formula & system & method & remark & Ge(attacked)–O(leaving) distance [Å] & separation between the Ge under attack and the incoming molecule's N [Å] & distance between the attacking molecule's nitrogen and the transferring hydrogen [Å] & r(leaving O···transferred H) [Å] \\
\hline
amorphous GeO$_{2}$ network & reaction Ge-O + NH3 → Ge-NH2 + H-O of one molecule with one Ge-O bond, TS for attack on Ge with 4 O ligands, at one bond of length 1.75 Å selected for a low transition state, leaving O attached to 2 Ge at 160° relative to the bond & r2SCAN+rVV10 & a learned potential made the glass; the product is barely a minimum & 3.00 & 1.86 & 1.28 & 1.18 \\